## AlCl2F adsorbed on Al-terminated Al3Ti(110)
detailed balance with unit sticking on rev-vdW-DF2 results
remark: this method missed its lab check on binding energies
log10 of the desorption rate constant in s⁻¹ (200 °C): -5.0
log10 of the desorption rate constant in s⁻¹ (300 °C): -1.2
log10 of the desorption rate constant in s⁻¹ (400 °C): 1.5

## amorphous InGaZnO4, In atom (neighbours O at 1.98, 2.08, 2.10 and 2.10 Å; nearest metal Ga at 3.16 Å; 2.65 Å from the defect) at an O vacancy (charge +1; the missing O was bonded to 2 In and 2 Ga; nearest metals In at 2.0 Å, Ga at 2.1 Å, Ga at 2.3 Å, In at 2.6 Å and Zn at 2.9 Å)
r2SCAN results
remark: a learned potential made the glass; it may ionize in a larger cell; this form is never the stable one in HSE06
net s spin on the atom (in its PAW sphere): 0.006 electrons
net p spin on the atom (in its PAW sphere): 0.002 electrons
net d spin on the atom (in its PAW sphere): 0.001 electrons

## clean GaN(10-10) surface, etch step *NH + HBr(g) → Br (on 1 Ga) + *NH-H (HBr splitting its H-Br bond; once the site has reacted with 1 HBr), in-plane cell area of 0.99 nm²
r²SCAN+rVV10 results
remark: not checked against measurements
adsorption energy before reaction (negative if bound): -0.54 eV
reaction energy (from the separated reactants to the product): -1.75 eV

## coherently strained Pd on Al(100)
RPBE results
remark: the same calculation in r2SCAN+rVV10 missed its lab check on wetting; this method wrongly makes the bulk metal magnetic
energy per atom to add monolayer 1 from the unstrained bulk metal (negative if it wets): -1.14 eV
energy per atom to add monolayer 2 from the unstrained bulk metal: 0.15 eV
energy per atom to add monolayer 3 from the unstrained bulk metal: 0.06 eV
change in surface energy from the first monolayer, against the bulk metal: -2.20 J/m²

## an isolated pair of neutral Li and Sr atoms, lowest electronic state found, relative to the separate atoms
scalar-relativistic ωB97M-V results
remark: not checked against measurements
interaction energy (0.35 Å apart): 734.4 eV
interaction energy (0.4 Å apart): 538.2 eV
interaction energy (0.45 Å apart): 398.4 eV
interaction energy (0.5 Å apart): 299.0 eV
interaction energy (0.6 Å apart): 177.5 eV
interaction energy (0.7 Å apart): 113.2 eV

## EtCOOH adsorbed on Ru(0001), with a full layer of H in fcc hollows, adsorbed as the whole molecule, 0.99 per square nanometre
r²SCAN+rVV10 results
net Bader charge on the adsorbate: -0.03 e
work function change on adsorption: -0.22 eV

## gas-phase dissociative electron attachment e⁻ + SeH(NEtMe) → Se(NEtMe) + H⁻
B2GP-PLYP-D3(BJ)//ωB97X-D3(BJ) results
remark: not checked against measurements
thermochemical threshold energy at 0 K: 2.10 eV

## Br loss from SiHBr3* to give SiHBr2* and Br* on the Si-terminated (10-11) facet of hexagonal-phase MoSi2
rev-vdW-DF2 results
remark: the saddle is mainly another motion than the bond's breaking; further bonds break past the saddle
Si-Br distance in the transition state (breaking bond): 2.25 Å
magnitude of the transition state's imaginary frequency (rigid slab): 127 cm-1
net Bader charge on the adsorbate in the transition state: -0.12 e
zero-point correction to the forward barrier: -0.06 eV

## H/Si(100), coverage 8.5 H nm⁻², adsorbed on the clean p(2×2) buckled-dimer reconstruction, cell area 1.18 nm²
rev-vdW-DF2//r²SCAN+rVV10 results
remark: a rebuilt layer, which a real surface needn't reach; r2SCAN+rVV10 missed its lab check on level shifts
shift of the vacuum level from the unmodified surface (against the potential deep in the slab): -0.32 eV

## NiSi(111) slab with one Sn atom substituted at the Ni site 4.0 Å below its Ni/Si-terminated surface, lattice parameters b < a < c
BEEF-vdW on rescaled rev-vdW-DF2 geometries results
remark: the same calculation in rev-vdW-DF2 missed its lab check on pure metals; metastable, as a structure with a displaced host atom lies over 1 eV lower
substitution energy (Sn taken from solid α-Sn, Ni returned to ferromagnetic solid Ni): 3.79 eV

## pristine tungsten (110) substrate, C atom (bonded to 3 H and N; one of 3 alike) of intact adsorbed NMe3, coverage = 0.88/nm2
r²SCAN+rVV10 results
shortest bond length C-H: 1.09 Å
longest bond length C-H: 1.10 Å
bond length C-N: 1.48 Å
height above the adsorbate-free surface's top heavy atom: 3.0 Å

## the reaction MoF6(g) + 3/2 SiH4(g) → Mo(s) + 3/2 SiF4(g) + 3 H2(g)
optB88-vdW//rev-vdW-DF2 results
remark: this method missed its lab check, putting depositions too far uphill
electronic reaction energy: -6.16 eV
reaction free energy with each gas at 1 bar (200 °C): -7.23 eV
reaction free energy with each gas at 1 bar (300 °C): -7.44 eV
reaction free energy with each gas at 1 bar (400 °C): -7.65 eV

## aqueous cleavage of the Si-N bond of SiF3-NHSiH3 (a cluster model of silicon nitride) by NH2OH (by its O), plus 3 explicit H2O, etchant conc. 1 M, proceeding associatively
ωB97M-V/SMD//B3LYP-D4 results
remark: this method missed its lab check; no saddle was found, so a constrained structure stands in for it
electronic energy of the first transition state relative to the separated reactants (Si-O forms): -29.5 kJ/mol

## Rh in Fm-3m, cleavage through a sheet of Mg on Rh sites in the (111) plane, 4.0 Mg per nm² or 1 per 4 primitive cells of the plane, neutral cell, cut between atomic planes 2.19 Å apart
r2SCAN results
remark: not checked against measurements
change in the rigid work of separation per Mg atom (from the pure crystal's): -0.27 eV
peak traction (in rigid separation): 32.3 GPa
relative change in the peak traction (from the pure crystal's): -6.4 %

## trigonal silicon(IV) oxide (SiO2) in P3121, no. 152, α-quartz structure, uniaxial strain perpendicular to the (10-10) plane, in-plane lattice parameters fixed
PBEsol results
remark: past the peak, where the crystal may have given way
true tensile stress (at 37.5% tensile strain): 46.1 GPa

## layered hexagonal AlN alloyed with Y (50% of the cation sublattice), flat layers imposed, fully relaxed, single Al24Y24N48 SQS
HSE06 on r²SCAN+rVV10 geometries results
remark: this method missed its lab check
theoretical band gap (counting any defect levels): 2.2 eV